La₃YO₄F₄ in #107
functional: WC
computed band gap: 4.49 eV

Mg₃Te₂S in #9, (001)-plane biaxial strain: +1.5%
functional: DFT-LDA
volume: 29.0 Å³ per atom

BeTe in F-43m, -2.25% uniaxial strain along [110], other dimensions held
functional: CAM-B3LYP
computed smallest direct gap: 7.048 eV
energy relative to the unstrained cell: 5.699 meV/atom
uniaxial stress, positive in tension: -3.244 GPa
experimental value: unstrained BeTe (zinc blende, F-43m): smallest direct gap 4.1 eV (300 K, optical reflection)

MgCuZnCdSe₄ in #82, under an applied pressure of 2 GPa
functional: DFT (PBEsol)
remark: without LO-TO splitting
highest zone-center phonon: 292 cm⁻¹

Ag₁₀InSn in #12, (001)-plane biaxial strain: +1.5%
functional: DFT (PBEsol)
remark: doubtful
density of states within about 0.4 eV of the Fermi level: 0.264 states/eV per atom
energy relative to the unstrained cell: 1.041 meV/atom

CaMg₇Se₈ in #216
functional: DFT (r2SCAN)
density: 3.204 g/cm³
mean distance to the nearest neighbour: 2.587 Å
lattice constant a: 12.04 Å
mean distance from Mg to its 4 nearest neighbours: 2.587 Å
mean distance from Ca to its 4 nearest neighbours: 2.759 Å

In₄AsPBi₂ in #82, under biaxial strain of +1.5% in the (001) plane, other dimensions fixed
functional: DFT (r2SCAN)
mean distance to the nearest neighbour: 2.703 Å
shortest distance from P to its first shell of neighbours: 2.614 Å
longest distance from P to its first shell of neighbours: 2.614 Å

ordered RbCl₀.₂₅Br₀.₇₅ in #221
functional: DFT (PBEsol)
lowest optical phonon at the zone centre (negative if imaginary): 32.18 cm⁻¹